First-principles data

We ran PBEsol on the band of the rock of SiH3 bonded to Ge (2 modes per cell) at the reacting site after the step SiH4(g) → SiH3* + H* (at the two atoms of one dimer (bare Ge and bare Ge)) on otherwise H-covered Si(001)-2×1 (2.4 nm² cell) (remark: the product may have lower forms) and found that its harmonic wavenumber (intensity-weighted mean) is 478 cm-1. We ran HSE06 ΔSCF on r2SCAN geometries on a Zn atom (neighbours O at 1.90, 1.91, 1.99 and 2.22 Å; nearest metal Zn at 2.68 Å; 2.7 Å from the defect) at an O vacancy (charge +2; the missing O was bonded to 2 Ga and 1 Zn; nearest metals Ga at 2.1 Å, Ga at 2.7 Å, Zn at 2.7 Å, Ga at 3.4 Å and Zn at 3.9 Å) in a-InGaZnO4 model prepared by cooling at 270 K/ps (remark: not checked against measurements; a learned potential made the glass; without the cell's charged background, about 0.2 eV higher per unit of positive charge) and found that its core-level Zn 2p binding-energy shift (relative to its element's mean in the defect-free film) is 0.33 eV. When a single ruthenium adatom on copper (110) subjected to 3% in-plane biaxial compression is calculated with transition-state theory on PBEsol with r2SCAN+rVV10's prefactor (remark: not checked against measurements; the adatom is metastable, as it's lower once it enters or rearranges the surface; the prefactor is assumed, and may be tenfold off), the rate per path of exchange with a surface atom (25 °C) is 2.3e+09 s⁻¹, the rate per path of exchange with a surface atom (100 °C) is 9.5e+09 s⁻¹, the rate per path of exchange with a surface atom (250 °C) is 4.7e+10 s⁻¹ and the rate per path of exchange with a surface atom (400 °C) is 1.2e+11 s⁻¹. When the gas-phase Al(CH3)3·SiH3OSiOSiH3 reactant adduct prior to conversion into Al(Si(CH3)(OSiH3)2)(CH3)2 (singlet; second reactant: a molecular model of a twofold Si, which is a silylene; surface modeled: silica) is calculated with ωB97X-D3(BJ), the entropy at 298 K and 1 bar relative to the separated reactants is -183.7 J/(mol K), the Al-O distance (additional bond between the two reactants) is 1.91 Å, the Al-O Mayer bond order (additional bond between the two reactants) is 0.52 and the total Hirshfeld charge on the first reactant's atoms is -0.05 e.